Substitutional cadmium on the magnesium site in magnesium monoxide (MgO) (charge +1, spin 1/2, about D2h symmetry, nucleus: O with 5 Mg at 2.03 to 2.12 Å and 1 Cd at 2.22 Å, 3.08 Å from the atom with the most spin, mean of 2 alike) was studied in PBEsol on HSE06 geometries, where its isotropic ¹⁷O hyperfine coupling a equals 2.50 MHz, its axial ¹⁷O hyperfine coupling b (A∥ = a + 2b) equals -1.06 MHz, its quadrupole coupling eQVzz/h of ¹⁷O equals -0.92 MHz and its net spin on the atom (in its Voronoi cell) equals 0.004 electrons.
Within PBEsol, the band of the O-H stretch of weakly hydrogen-bonded OH bonded to Si (the lower in wavenumber of 2 such; 2 modes per cell) at the reacting site before the step O-H* + SiMe3(NMe2) → O-SiMe3* + HNMe2 on α-cristobalite SiO2(101) with 4.9 single silanols per nm² (1.6 nm² cell) (remark: such values missed their lab check in r2SCAN+rVV10) is found to have a harmonic wavenumber (intensity-weighted mean) of 3492 cm-1.
Substitutional platinum on the zinc site in zinc telluride (ZnTe) was studied in r²SCAN+rVV10 (remark: this charge state isn't settled), where its distance from the Pt atom to its nearest neighbour, Te (charge 0) equals 2.61 Å and its displacement of the Pt atom from the lattice site (charge 0) equals 0.20 Å.
a P adatom on Ir(100) was studied in transition-state theory on PBEsol with r²SCAN+rVV10's prefactor (remark: the same calculation in r2SCAN+rVV10 missed its lab check on barriers), where its rate per path of hopping in the easiest direction (25 °C) equals 3.7e-10 s⁻¹, its rate per path of hopping in the easiest direction (100 °C) equals 1e-05 s⁻¹, its rate per path of hopping in the easiest direction (250 °C) equals 1.2 s⁻¹ and its rate per path of hopping in the easiest direction (400 °C) equals 780 s⁻¹.